Computed values

## tetragonal scheelite bismuth vanadate, Hf_V defect, 1 in 4
MS0 results
remark: doubtful: it includes the strain energy of another functional's geometry
energy of substitution: -0.9 eV

## TaVMo [P4/nmm], (100) slab, 4.7 Å film
MACE-MPA-0 (machine-learned potential) results
E_surf: 3.0 J m-2

## MoO3-II [P21/m], Pt substituting for Mo, 12.5% Pt
HISS results
calculated maximum bandgap in the neighbourhood of the Fermi energy: 1.983 eV
calculated HOMO-LUMO gap: 1.983 eV
net magnetic moment of the simulation cell (spin only): 2 μ_B
largest local spin magnetic moment μ_spin: 1.011 μ_B
experimental value: undoped MoO3 (Pnma): band gap 2.9 eV

## AuBe5-type UPt5, Au_Pt defect (6-fold site), 20% Au
HISS results
density of states within about 0.4 eV of the Fermi energy: 0.318 states/eV per atom
spin polarization near EF: 0.48 %
net magnetic moment of the simulation cell (spin only): 2.018 μ_B
largest local spin magnetic moment μ_spin: 1.973 μ_B